compound  space group  method  result
La₃ZnSi  P1̄  r²SCAN  nearest neighbours (Zn–Zn) 2.63 Å; nearest neighbours (La–Zn) 3.03 Å; nearest neighbours (La–Si) 3.07 Å
ordered Mg₀.₅Cd₀.₅S  P3m1  r²SCAN  nearest neighbours (Mg–S) 2.45 Å; nearest neighbours (Cd–S) 2.53 Å
Y₂MgZn₄  C2/m  r²SCAN  nearest neighbours (Zn–Zn) 2.47 Å; nearest neighbours (Mg–Zn) 2.65 Å; nearest neighbours (Y–Zn) 3.00 Å
Y₂Ru₅Ga₉  I4/mmm  r²SCAN  nearest neighbours (Ru–Ga) 2.41 Å; nearest neighbours (Y–Ga) 2.97 Å
Cd₂P₆O₁₇  P2₁/c  r²SCAN  nearest neighbours (P–O) 1.46 Å; nearest neighbours (Cd–O) 2.22 Å
Ti₄Co₉  R3̄m  r²SCAN  nearest neighbours (Co–Co) 2.32 Å; nearest neighbours (Ti–Co) 2.48 Å
HfTi₂NiPd₃As₄  Pm  r²SCAN  nearest neighbours (Ni–As) 2.39 Å; nearest neighbours (Pd–As) 2.43 Å; nearest neighbours (Ti–As) 2.51 Å; nearest neighbours (Hf–As) 2.66 Å
GdPdIn₂  Cmcm  r²SCAN  nearest neighbours (Pd–In) 2.75 Å; nearest neighbours (Gd–Pd) 2.98 Å
Ra₂CmF₈  C2/m  r²SCAN  nearest neighbours (Cm–F) 2.15 Å; nearest neighbours (F–F) 2.42 Å; nearest neighbours (Ra–F) 2.70 Å
TlAcCl₄  Pnma  r2SCAN+rVV10  nearest neighbours (Ac–Cl) 2.98 Å; nearest neighbours (Tl–Cl) 3.10 Å
MoMn₂  Fd3̄m  r²SCAN  nearest neighbours (Mn–Mn) 2.44 Å; nearest neighbours (Mo–Mn) 2.86 Å
defect chalcopyrite zinc aluminum telluride  -  r2SCAN+rVV10  nearest neighbours (Al–Te) 2.63 Å; nearest neighbours (Zn–Te) 2.65 Å
LaCrF₆  Fm3̄m  r2SCAN+U  nearest neighbours (Cr–F) 1.91 Å; nearest neighbours (La–F) 2.33 Å
MgAg₇In₂Sn₂  I4/mmm  r²SCAN  nearest neighbours (Ag–Sn) 2.78 Å; nearest neighbours (Ag–Ag) 2.81 Å; nearest neighbours (Mg–Ag) 2.81 Å; nearest neighbours (Ag–In) 2.88 Å
ScHf₂Pd₄Si₄  Immm  r²SCAN  nearest neighbours (Pd–Si) 2.40 Å; nearest neighbours (Hf–Si) 2.82 Å; nearest neighbours (Sc–Si) 2.84 Å
Sr2Pd2Cu  Immm  r²SCAN  nearest neighbours (Pd–Cu) 2.62 Å; nearest neighbours (Sr–Pd) 3.12 Å